First-principles data

| Compound | Space group | Case | Method | Remark | Result |
|---|---|---|---|---|---|
| alpha-quartz SiO2 | P3221 | C on Si's site next to interstitial Cu, charge +2, C1 symmetry, local vibrational mode: the highest of 2 | RPBE at r2SCAN's lattice | its lab check passed, but had no case like this | harmonic wavenumber 1490 cm-1 |
| c-elemental silicon | - | Te–O complex (Te_Si–O_i), charge +2, C1 but nearly Cs symmetry, local vibrational mode: the 2nd highest of 2, mostly of atoms other than the defect's O | RPBE at r2SCAN's lattice | - | harmonic wavenumber (64-site cell, one k-point) 621 cm-1 |
| β-Si3N4(0001) with 6.0 NH2 and 6.0 NH per nm² | - | band of the wag of NH2 bonded to Hf and Si (mixed with the twist of NH2 bonded to Hf and Si; the highest in wavenumber of 3 such; one mode per cell) at the reacting site before the step N-HfCl3* + NH3 → N-HfCl2(NH2)* + HCl (earlier: HfCl4 binds at N-H and loses Cl as HCl), 1.5 nm² cell | r2SCAN+rVV10 | such values missed their lab check in r2SCAN+rVV10 | harmonic wavenumber 950 cm-1 |